Ca3Zn2P4 in C2/m, no. 12 / DFT (r2SCAN) / Ca-site bond length averaged over the 12 nearest neighbours: 3.165 angstrom